Computed values

crystal	space group	case	method	remark	result
cubic BN	-	O$_{N}$-C$_{B}$ complex, charge -1, spin 1/2, about Cs symmetry, nucleus: B with 1 O at 1.52 Å, 2 N at 1.57 Å and 1 C at 1.58 Å, 1.58 Å from the atom with the most spin	PBEsol on HSE06 geometries	-	a$_{iso}$(¹¹B) -9.85 MHz; axial part b of the boron-11 hyperfine tensor (where A∥ = a + 2b) -1.51 MHz; ¹¹B nuclear quadrupole coupling eQV_zz/h -1.61 MHz; local spin population from Voronoi analysis 0.000 electrons
SiH2(NEt2)2 adsorbed on bare TiN(111), ending in Ti	-	associative (non-dissociative) adsorption at 0.68 nm⁻²	r2SCAN+rVV10	the slab's magnetism is unchecked; the slab's magnetism is probably much exaggerated; at best metastable, as a reacted form is lower in r2SCAN+rVV10	shortest C_ads–Ti_surf bond distance 2.73 angstrom; shortest Si_ads–Ti_surf bond distance 2.53 angstrom; shortest N_ads–Ti_surf bond distance 2.28 angstrom; shortest H_ads–Ti_surf bond distance 1.83 angstrom; largest change in Si-H bond length on adsorption 0.186 angstrom; largest change in Si-N bond length on adsorption 0.154 angstrom
InP	F-43m	Ti on In's site at the P core of the 30° Shockley partial, Burgers vector 1/6⟨112⟩, line along ⟨110⟩, glide plane (111), core structure: glide set, with its core atoms paired along the line, one defect per 16.7 Å of line	r²SCAN	-	nearest-neighbor distance of Ti at the dislocation core, charge state 0 2.47 angstrom; Löwdin Q(Ti), core site, charge state 0 0.95 e; Hirshfeld moment on the Ti atom at the dislocation core (q = 0) 0.89 μB; core-centre distance of the minimum-energy site, charge 0 2.4 angstrom; ΔV/V (Voronoi) of its most favorable site in the clean core (q = 0) 9.2 %
silicon (space group Fd-3m) with a substitutional beryllium concentration of 1.5×10²¹ atoms/cm³ (3.12 at.%)	-	non-SOC calculation, ordered array of neutral impurities, host at its undoped r2SCAN lattice constants	TASK on r2SCAN geometries	not checked against measurements	ΔE$_{VBM}$ (doped minus undoped, host cores aligned) 0.370 eV; VBM spectral weight 91 %; projection of the VBM state onto Be 6.6 %; host-core-aligned shift of the conduction band minimum (CBM) with doping 0.204 eV; band-unfolding weight of the CBM state 98 %; fraction of the conduction band edge state on beryllium 1.1 %